Calculations on ordered KMg0.5Zn0.5F3 (Fm-3m, cubic) with r2SCAN+U yield a shear modulus of elasticity of 44.5 GPa and a modulus of elasticity of 113 GPa.
With r2SCAN+rVV10, we obtain for the cesium bromide CsBr3 (Pnma, orthorhombic) (nonmagnetic calculation) a shear modulus of elasticity of 3.9 GPa and a modulus of elasticity of 10.6 GPa.
With r2SCAN+U, we obtain for rutile MnF2 (P42/mnm) a shear modulus of elasticity of 30 GPa and a modulus of elasticity of 81 GPa. In the lab, it shows a shear modulus of 31.65 GPa (rutile, 300 K, Hill average of single-crystal constants, pulse ultrasonic).
Calculations on double perovskite NbInBa2O6 with r²SCAN yield a shear modulus of elasticity of 87 GPa and a modulus of elasticity of 221 GPa.
With r²SCAN, we obtain for AgSbO3 (R-3c) a shear modulus of elasticity of 87 GPa and a modulus of elasticity of 225 GPa.
Calculations on the bismuth cobalt aluminum oxide Bi2CoAlO6 (R3, rhombohedral) with r2SCAN+U yield a shear modulus of elasticity of 83 GPa and a modulus of elasticity of 210 GPa.
Calculations on SrSiP2 (I-42d, tetragonal) with r2SCAN+rVV10 yield a shear modulus of elasticity of 30.8 GPa and a modulus of elasticity of 79.4 GPa.
Calculations on the iron aluminum boride Fe4AlB4 (Immm, orthorhombic) with r²SCAN yield a shear modulus of elasticity of 162.9 GPa and a modulus of elasticity of 396 GPa.